DFT results

According to PBE+D3(BJ), AlCl3 [C2/m] (-0.75% biaxial strain in the (001) plane) has a strain energy per atom of 0.768 meV/atom and an average in-plane stress (tensile positive) of -0.731 GPa.
At the PET-OMat-S (machine-learned potential) level, NiPdSi [P-62m] (+2% biaxial strain in the (11-20) plane, other dimensions held) shows a strain energy per atom of 11.77 meV/atom and an average in-plane stress (tensile positive) of 6.975 GPa.